Simulation summary

Boltzmann equation in PBEsol predicts that YMg2Cr3S8 in R-3m (temperature: 300) has a mean width of the phonons, as a share of their frequency, at 300 K by the Boltzmann equation in PBEsol of 0.89 % and a share of the lattice thermal conductivity that is tunnelling between modes at 300 K by the Boltzmann equation in PBEsol of 2.91 %.
Boltzmann equation in PBEsol gives Ba3Al3N5 in C2/c (temperature: 300) a mean width of the phonons, as a share of their frequency, at 300 K by the Boltzmann equation in PBEsol of 1.92 % and a share of the lattice thermal conductivity that is tunnelling between modes at 300 K by the Boltzmann equation in PBEsol of 25.29 %.
Boltzmann equation in PBEsol predicts that BeHgSn2As4 in I-42m (temperature: 300) has a mean width of the phonons, as a share of their frequency, at 300 K by the Boltzmann equation in PBEsol of 1.09 % and a share of the lattice thermal conductivity that is tunnelling between modes at 300 K by the Boltzmann equation in PBEsol of 1.10 %.
Boltzmann equation in PBEsol gives trirutile Cr2WO6 (temperature: 300) a mean width of the phonons, as a share of their frequency, at 300 K by the Boltzmann equation in PBEsol of 1.01 % and a share of the lattice thermal conductivity that is tunnelling between modes at 300 K by the Boltzmann equation in PBEsol of 1.77 %.
Boltzmann equation in PBEsol gives galena (PbS) in Fm-3m (temperature: 300) a mean width of the phonons, as a share of their frequency, at 300 K by the Boltzmann equation in PBEsol of 10.01 %.
Boltzmann equation in PBEsol gives Sr3Ga2O6 in Pbcn (temperature: 300) a mean width of the phonons, as a share of their frequency, at 300 K by the Boltzmann equation in PBEsol of 8.16 %.
Boltzmann equation in PBEsol gives Mg2ScCr3S8 in R-3m (temperature: 300) a mean width of the phonons, as a share of their frequency, at 300 K by the Boltzmann equation in PBEsol of 0.90 % and a share of the lattice thermal conductivity that is tunnelling between modes at 300 K by the Boltzmann equation in PBEsol of 2.35 %.
Boltzmann equation in PBEsol predicts that Ba3Ta4O12 in Im-3m (temperature: 300) has a mean width of the phonons, as a share of their frequency, at 300 K by the Boltzmann equation in PBEsol of 1.22 % and a share of the lattice thermal conductivity that is tunnelling between modes at 300 K by the Boltzmann equation in PBEsol of 5.41 %.
Boltzmann equation in PBEsol predicts that CuV2O6 (copper metavanadate) in P-1 (temperature: 300) has a mean width of the phonons, as a share of their frequency, at 300 K by the Boltzmann equation in PBEsol of 4.46 % and a share of the lattice thermal conductivity that is tunnelling between modes at 300 K by the Boltzmann equation in PBEsol of 13.98 %.
Boltzmann equation in PBEsol gives CuHg2AlTe4 in I-4 (temperature: 300, grain: 20) a mean width of the phonons, as a share of their frequency, at 300 K by the Boltzmann equation in PBEsol of 3.44 % and a share of the lattice thermal conductivity that is tunnelling between modes at 300 K by the Boltzmann equation in PBEsol of 3.47 %.
Boltzmann equation in PBEsol predicts that Ba3Lu4O9 in R3 (temperature: 300) has a mean width of the phonons, as a share of their frequency, at 300 K by the Boltzmann equation in PBEsol of 8.02 %.
Boltzmann equation in PBEsol gives NdGaSb2 in I-42d (temperature: 300) a mean width of the phonons, as a share of their frequency, at 300 K by the Boltzmann equation in PBEsol of 1.82 % and a share of the lattice thermal conductivity that is tunnelling between modes at 300 K by the Boltzmann equation in PBEsol of 7.50 %.
Boltzmann equation in PBEsol gives Mg2Sc3CrS8 in R-3m (temperature: 300) a mean width of the phonons, as a share of their frequency, at 300 K by the Boltzmann equation in PBEsol of 1.35 % and a share of the lattice thermal conductivity that is tunnelling between modes at 300 K by the Boltzmann equation in PBEsol of 3.70 %.
Boltzmann equation in PBEsol predicts that SrPd3O6 in Cmmm (temperature: 300) has a mean width of the phonons, as a share of their frequency, at 300 K by the Boltzmann equation in PBEsol of 0.67 % and a share of the lattice thermal conductivity that is tunnelling between modes at 300 K by the Boltzmann equation in PBEsol of 0.72 %.
Boltzmann equation in PBEsol predicts that Tl3AsSe3 in R3m (temperature: 300) has a mean width of the phonons, as a share of their frequency, at 300 K by the Boltzmann equation in PBEsol of 19.77 %.
Boltzmann equation in PBEsol predicts that NiAsO3 in P2_1/c (temperature: 300) has a mean width of the phonons, as a share of their frequency, at 300 K by the Boltzmann equation in PBEsol of 3.26 % and a share of the lattice thermal conductivity that is tunnelling between modes at 300 K by the Boltzmann equation in PBEsol of 30.16 %.
Boltzmann equation in PBEsol gives CuPdS2 in Pmna (temperature: 300) a mean width of the phonons, as a share of their frequency, at 300 K by the Boltzmann equation in PBEsol of 0.96 % and a share of the lattice thermal conductivity that is tunnelling between modes at 300 K by the Boltzmann equation in PBEsol of 1.30 %.
Boltzmann equation in PBEsol gives MgCr2O4 (magnesium chromite) in Fd-3m (temperature: 300) a mean width of the phonons, as a share of their frequency, at 300 K by the Boltzmann equation in PBEsol of 0.63 % and a share of the lattice thermal conductivity that is tunnelling between modes at 300 K by the Boltzmann equation in PBEsol of 1.50 %.
Boltzmann equation in PBEsol predicts that Zr3RhO in Cmcm (temperature: 300) has a mean width of the phonons, as a share of their frequency, at 300 K by the Boltzmann equation in PBEsol of 1.93 % and a share of the lattice thermal conductivity that is tunnelling between modes at 300 K by the Boltzmann equation in PBEsol of 3.81 %.
Boltzmann equation in PBEsol gives Cs2MnTe2 in Ibam (temperature: 300) a mean width of the phonons, as a share of their frequency, at 300 K by the Boltzmann equation in PBEsol of 3.67 % and a share of the lattice thermal conductivity that is tunnelling between modes at 300 K by the Boltzmann equation in PBEsol of 12.86 %.